GeSi2O6 in C222, orthorhombic, +2% uniaxial strain along [010]
functional: rigid-ion Morse (force field)
strain-induced change in total energy: 1.979 meV per atom
uniaxial stress (tension positive): 2.169 GPa

ordered In0.5Ga0.5AlSe3 in R3, rhombohedral, -1% uniaxial strain along [11-20]
functional: DFT-PBEsol
strain-induced change in total energy: 0.682 meV per atom
uniaxial stress (tension positive): -0.930 GPa

manganese monosulfide in R-3m, rhombohedral, -0.8% biaxial strain in the (0001) plane
functional: SevenNet-0 (machine-learned potential)
strain-induced change in total energy: 0.751 meV per atom
mean in-plane stress (negative in compression): -0.900 GPa

BaCaTi2O6 in P4/mmm, +2.25% uniaxial strain along [100]
functional: MACE-MPA-0 (machine-learned potential)
strain-induced change in total energy: 4.207 meV per atom
uniaxial stress (tension positive): 4.690 GPa

ZrTaW4N6 in P3m1, trigonal, +1.5% biaxial strain in the (0001) plane
functional: MACE-MPA-0 (machine-learned potential)
strain-induced change in total energy: 3.782 meV per atom
mean in-plane stress (negative in compression): 3.846 GPa

CuAlAsI, 2D slab, +4.8% biaxial strain in its plane
functional: PET-OMat-S (machine-learned potential)
strain-induced change in total energy: 26.35 meV per atom
mean in-plane 2D stress (positive = tensile): 2.262 N/m

ordered LiTa0.5Nb0.5O3 in R-3, rhombohedral, +0.8% uniaxial strain along [0001]
functional: DFT (LDA)
strain-induced change in total energy: 0.397 meV per atom
uniaxial stress (tension positive): 1.869 GPa

ordered In0.75Ga0.25P in P-43m, cubic, -3.6% uniaxial strain along [110], other dimensions held
functional: DFT-PBEsol
strain-induced change in total energy: 13.08 meV per atom
uniaxial stress (tension positive): -4.897 GPa

WSSe, 2D slab, +1.5% uniaxial strain along a shortest lattice vector
functional: DFT-PBE
strain-induced change in total energy: 2.570 meV per atom
2D uniaxial stress σ (positive in tension): 1.784 N/m

Na2MgSn in P63/mmc, hexagonal, -1% uniaxial strain along [0001]
functional: WC
strain-induced change in total energy: 0.353 meV per atom
uniaxial stress (tension positive): -0.410 GPa

fluorite-type barium dichloride, +0.5% uniaxial strain along [001]
functional: MACE-MPA-0 (machine-learned potential)
strain-induced change in total energy: 0.104 meV per atom
uniaxial stress (tension positive): 0.193 GPa

ordered CdSe0.5Te0.5 in R3m, rhombohedral, -2% biaxial strain in the (0001) plane
functional: DFT-PBE
strain-induced change in total energy: 5.880 meV per atom
mean in-plane stress (negative in compression): -1.457 GPa

Ge9SnSi2 in Cm, monoclinic, +1.5% uniaxial strain along [010]
functional: DFT (r2SCAN)
strain-induced change in total energy: 1.995 meV per atom
uniaxial stress (tension positive): 1.946 GPa

MnFe7 in P2/m, monoclinic, +1% biaxial strain in the (001) plane
functional: MEAM (force field)
strain-induced change in total energy: 2.276 meV per atom
mean in-plane stress (negative in compression): 3.057 GPa

Mg3PdCu8 in P-4m2, tetragonal, +4.5% shear strain between [100] and [001]
functional: MACE-MPA-0 (machine-learned potential)
strain-induced change in total energy: 4.555 meV per atom
shear stress component: 2.291 GPa

GaN5O14 in I-4, tetragonal, +1.5% biaxial strain in the (001) plane
functional: r2SCAN+D3(BJ)
strain-induced change in total energy: -0.105 meV per atom
mean in-plane stress (negative in compression): 0.349 GPa